{"compound": "clean AlAs(001)-c(4×4)β", "system": "reaction PH3(g) → PH2* + H* (dissociative adsorption) at the two atoms of one dimer (bare As and bare As), the dimer is the middle one of its block, 1.28 nm² cell", "method": "RPBE//r2SCAN+rVV10", "remark": "not checked against measurements", "energy change on reactant adsorption (adsorbed minus separated) [eV]": 0.14}
{"compound": "reaction Ru(acac)2(CO)2(g) + 5 O2(g) → Ru(s) + 4 CO2(g) + 8 CO(g) + 7 H2(g)", "system": "acac: acetylacetonate", "method": "RPBE//rev-vdW-DF2", "remark": "this method missed its lab check, putting depositions too far uphill", "ΔEel for the reaction [eV]": -10.25, "reaction Gibbs energy at 200 °C with all gaseous species at partial pressures of 1 bar [eV]": -20.57, "reaction Gibbs energy at 300 °C with all gaseous species at partial pressures of 1 bar [eV]": -22.36, "reaction Gibbs energy at 400 °C with all gaseous species at partial pressures of 1 bar [eV]": -24.15}
{"compound": "an extra Ag atom in amorphous TiB2", "system": "relaxed from the largest voids, mean over sites", "method": "PBEsol on r2SCAN geometries", "remark": "not checked against measurements; a learned potential made the glass; the glass settled further at some sites", "E_sol (ref. bulk Ag) [eV]": 1.03}
{"compound": "amorphous HfO2 bearing 6.7 OH groups per square nanometer", "system": "surface O atom (bonded to 3 Hf; 3.9 Å below the adsorbate-free surface's top heavy atom) beside reacted SiMe2Cl2 (split into C2H6ClSi (on O) and Cl (on Hf)), coverage 0.84 per nm²", "method": "PBEsol ΔSCF on r2SCAN+rVV10 geometries", "remark": "its lab check passed, but had no case like this; one small patch, and a learned potential made the glass; other products may be lower", "O 1s BE (vs. E_vac of the adsorbate-free surface, one-point calibration to experiment) [eV]": 534.34, "O 1s relative binding energy (substrate line set to zero) [eV]": -0.17}
{"compound": "amorphous In-Ga-Zn oxide (In:Ga:Zn = 1:1:4)", "system": "O atom (of a hydroxyl; neighbours Zn at 1.99 Å (which has 4 O), Ga at 2.01 Å (4 O), Zn at 2.25 Å (4 O); H at 0.992 Å; 0.99 Å from the defect) at interstitial H (charge +1; as a hydroxyl; nearest metals Zn at 2.4 Å, Ga at 2.4 Å, Zn at 2.6 Å, In at 2.7 Å and Ga at 3.3 Å), 1 eV broadening, energy scale calibrated to ZnO's measured peak", "method": "r2SCAN with half a core hole", "remark": "such values missed their lab check; a learned potential made the glass; includes a lasting rearrangement of the glass", "oxygen K-edge photoabsorption onset (defined by σ reaching 0.25 Mb) [eV]": 533.99, "O K-edge absorption centroid position in the 528–548 eV window [eV]": 540.21, "O K-edge XAS peak position (only peak) [eV]": 539.2}
{"compound": "Ti at the Si site with added H near the interface of a HfO2/SiO2 bilayer on Si0.75Ge0.25(001) strained to match Si", "system": "3.2 Å into the Si0.75Ge0.25 from interface 1, the upper (001) face of Si0.75Ge0.25 against SiO2", "method": "HSE06", "remark": "one site in one model", "total spin magnetisation in charge state -1 [Bohr magnetons]": 0.00}
{"compound": "surface reaction Ta(CH3)3Cl2* → Ta(CH3)3Cl* + Cl* on silicon-terminated TaSi2(10-12) precovered with 3.9 N(CH3)2/nm²", "system": "1.53 nm² cell", "method": "harmonic transition-state theory on r2SCAN+rVV10//rev-vdW-DF2", "remark": "the same calculation in rev-vdW-DF2 missed its lab check on clean surfaces' barriers; may be too fast, as any rise to the separated fragments isn't counted", "base-10 logarithm of the forward reaction rate constant in s⁻¹ at 200 °C": -1.8, "base-10 logarithm of the forward reaction rate constant in s⁻¹ at 300 °C": 0.6, "base-10 logarithm of the forward reaction rate constant in s⁻¹ at 400 °C": 2.3, "log10 of the reactive uptake coefficient at 300 °C, excluding site blocking by the layer": -12.2}
{"compound": "amorphous mixed oxide of indium, gallium and zinc in the atomic proportions 1:2:1", "system": "In atom (neighbours O at 2.16, 2.20, 2.22, 2.23 and 2.26 Å; H at 2.34 Å; nearest metal Zn at 3.14 Å; 1.89 Å from the defect) at an O vacancy holding one H (charge 0; as H on metal; the missing O was bonded to 1 In, 2 Ga and 1 Zn; nearest metals Ga at 1.8 Å, In at 1.9 Å, Zn at 2.6 Å, Ga at 2.6 Å and In at 3.6 Å)", "method": "HSE06 on r2SCAN geometries", "remark": "not checked against measurements; a learned potential made the glass; this method's Ga and In couplings were 30 to 70% too small in two measured radicals; the isotropic part lacks core polarization; this form is never the stable one in HSE06", "A_iso(¹¹⁵In) [MHz]": 1171, "¹¹⁵In HFCC (smallest-magnitude principal component) [MHz]": 1124, "middle eigenvalue of the In-115 hyperfine matrix (ordered by magnitude) [MHz]": 1124, "A_max(¹¹⁵In) (hyperfine principal value of largest magnitude) [MHz]": 1265}
{"compound": "amorphous In-Ga-O with In:Ga = 1:1", "system": "O atom (of a hydroxyl; neighbours Ga at 2.10 Å (which has 5 O), In at 2.19 Å (6 O), In at 2.28 Å (6 O); H at 0.975 Å; 0.98 Å from the defect) at interstitial H (charge +1; as a hydroxyl; nearest metals In at 2.5 Å, Ga at 2.7 Å, In at 2.7 Å, In at 2.8 Å and Ga at 2.9 Å)", "method": "r2SCAN with a full core hole", "remark": "such values missed their lab check; a learned potential made the glass", "O K-edge NEXAFS onset shift referenced to the same atom without the defect [eV]": 2.23, "shift of the intensity-weighted mean energy of the O K-edge absorption vs. the same atom with the defect absent [eV]": 0.77}
{"compound": "WOCl4/CoSi2(111), clean surface, Si-Co-Si trilayer termination", "system": "coverage 0.91 per nm², intact", "method": "rev-vdW-DF2", "remark": "not checked against measurements; partly dissociated, with a bond stretched by over 18%; at best metastable, as a reacted form is lower in r2SCAN+rVV10", "Ead (negative values indicate attraction to the surface) [eV]": -1.86}
{"compound": "a shorted capacitor of polar (Pca21) Hf0.5Zr0.5O2 (001) between Mo(110) electrodes", "system": "8 cation planes thick, ordered alloy, bcc Mo strained to fit the film, abrupt single-domain model, polarization counted from cubic fluorite, with W in place of all the outermost cations and 1 O added for each outermost cation at its top interface, polarized toward the top interface", "method": "spin-polarized r2SCAN+rVV10 on geometries relaxed without spin", "remark": "the same calculation in HSE06 missed its lab check", "EC − EF at the interface that the polarisation points towards [eV]": 1.57}
{"compound": "C-type Y2O3", "system": "(F_O–F_O) defect complex, charge +1, spin 1/2, about C1 symmetry, nucleus: O with 4 Y at 2.21 to 2.30 Å, 4.66 Å from the atom with the most spin", "method": "HSE06", "remark": "this charge is never the stable one", "smallest-magnitude principal value of the ¹⁷O hyperfine tensor [MHz]": -10.9, "oxygen-17 hyperfine interaction tensor eigenvalue with the middle absolute value [MHz]": -11.2, "¹⁷O HFC principal value Aii (greatest in magnitude) [MHz]": -21.6, "A_iso^core(¹⁷O) [MHz]": 2.29}